Simulation summary

Within r²SCAN, the 48 In atoms in amorphous indium gallium oxide with an atomic In:Ga ratio of 2:1 (non-defective cell, melt-quench realization 4) (remark: such values missed their lab check, which had only other elements; a learned potential made the glass) is found to have an absolute indium-115 quadrupolar coupling C_Q averaged over all indium atoms of 214 MHz, a mean absolute ¹¹⁵In quadrupolar coupling constant C_Q over the 17 sites coordinated by 5 O atoms of 249 MHz, a mean absolute ¹¹⁵In quadrupolar coupling constant C_Q over the 27 sites coordinated by 6 O atoms of 191 MHz and a mean absolute ¹¹⁵In quadrupolar coupling constant C_Q over the 4 sites coordinated by 7 O atoms of 222 MHz.

The 18 In atoms in amorphous In-Ga-Zn oxide (In:Ga:Zn = 1:2:1) (defect-free, quenched sample 7) was studied in r²SCAN (remark: such values missed their lab check, which had only other elements; a learned potential made the glass), where its absolute indium-115 quadrupolar coupling C_Q averaged over all indium atoms equals 195 MHz, its mean absolute ¹¹⁵In quadrupolar coupling constant C_Q over the 6 sites coordinated by 5 O atoms equals 205 MHz and its mean absolute ¹¹⁵In quadrupolar coupling constant C_Q over the 11 sites coordinated by 6 O atoms equals 194 MHz.